r2SCAN meta-GGA predicts that Sc4S3 (R-3m) has a D_calc of 3.45 g/cc, an E_compound − E_competing phases of 27 meV/atom, a cohesive energy of the solid of 5.35 eV/atom and an electronic density of states at the Fermi level N(EF) of 0.44 per eV per atom.

r2SCAN with independent particles and HSE06's gap, where absorption reaches 1 per μm predicts that Sr2Ca2Bi2O (I4/mmm) (gap: HSE06, wavelength: 248, thickness: 500) (remark: by direct transitions alone, 0.15 eV above the indirect gap) has an absorption onset (α = 1 μm⁻¹) of 1.49 eV.

HSE06+D3 gives InSbTe4 (P-1) a D_calc of 6.20 g/cc and an E_compound − E_competing phases of 102 meV/atom.

HSE06 with spin-orbit coupling where it matters, at 300 K predicts that sodium hexabromorhenate(IV) (R-3) (remark: without spin-orbit coupling) has a HSE06 electron DOS mass of 5.93 m₀.